First-principles data

Compound; Space group; Case; Theory; Remark; Result
cubic Ca1 Hg1 K1 Sb1; P-43m; -; DFT (LDA); -; volume 27.9 Å³ per atom
monoclinic Mo3 Re1 S6 Te2; Cm; at a pressure of 4 GPa; r2SCAN+D3(BJ); -; density of states within about 0.4 eV of the Fermi level 0.234 states/eV per atom
trigonal Pb1 Se3 Sn1 Zn1; P3m1; -; DFT-PBEsol; -; volume 24.2 Å³ per atom
rhombohedral Al3 N1 O7; R3m; -; PBEsol+D3(BJ); doubtful; hole mass (harmonic mean over directions) 3.522 m_e
tetragonal Cu4 Ni1 Pt2 Rh1; I4/mmm; ε_biax = -1.5% in the (001) plane, all other strains zero; DFT-HSE06; -; "density of states within about 0.2 eV of the Fermi level 0.591 states/eV per atom; energy relative to the unstrained cell 7.772 meV/atom; mean in-plane stress, positive in tension -6.715 GPa"
Zn2CuGaSe4; Amm2; -; vdW-DF-C09; -; volume 22.9 Å³ per atom
trigonal Cu1 F6 Sb1; P-3m1; -; DFT-r2SCAN; doubtful: it includes the strain energy of another functional's geometry; energy relative to the R-3 order 124.5 meV/atom
monoclinic Ag4 Hg2 S3 Se1 Sn2 Te4; Cm; at a pressure of 2 GPa; DFT-PBEsol; -; "lattice constant a 11.84 Å; lattice constant b 8.728 Å; lattice constant c 8.407 Å; density 6.710 g/cm³; mean distance to the nearest neighbour 2.525 Å; shortest distance from Ag to its first shell of neighbours 2.428 Å"
Ag; Fm-3m; -1.5% biaxial strain in the (110) plane; r2SCAN+D3(BJ); -; "density of states within about 0.2 eV of the Fermi level 0.255 states/eV per atom; mean Fermi velocity 14.79 10⁵ m/s"
Ba4CrCuF12; C2/m; -; DFT-HSE06; -; net moment 0.17 μB per atom
rhombohedral C3 Hf2 O1 Zr2; R-3m; at a pressure of 15 GPa; PET-OMAD-S (machine-learned potential); -; "shear modulus (Hill average) 155.6 GPa; Young's modulus (Hill average) 391.1 GPa; elastic constant C11 472.6 GPa; elastic constant C12 150.8 GPa; elastic constant C13 188.7 GPa; elastic constant C33 410.7 GPa"
monoclinic Ge2 Ni1 P3; Cm; lattice parameters set to NiSi₂P₃ values; SCAN; -; density of states within about 0.4 eV of the Fermi level 0.237 states/eV per atom